Zr2Ti2PbAs (zirconium titanium lead arsenide) (#107) by HSE06 hybrid DFT → formation energy -0.66 eV per atom
ordered Mg0.5Zn0.5GeAs2 (#7) by SG4 → formation energy -0.12 eV per atom
Zr2As (zirconium arsenide) (#129) by mBEEF → formation energy -0.96 eV per atom
Tl2AsF5 (#107) by rSCAN → formation energy -2.05 eV per atom
Sc2GaN3 (scandium gallium nitride) (#10) by r2SCAN meta-GGA → formation energy -1.49 eV per atom
Ga3BP3Bi (#38) by r2SCAN+D3(BJ) → formation energy -0.19 eV per atom
intermetallic ZrMoAl6 (#123) by RPA@PBEsol (remark: doubtful: it includes the strain energy of another functional's geometry) → formation energy -0.40 eV per atom
Ca3AlO (calcium aluminum oxide) (#221) by SevenNet-0 (machine-learned potential) → formation energy -1.33 eV per atom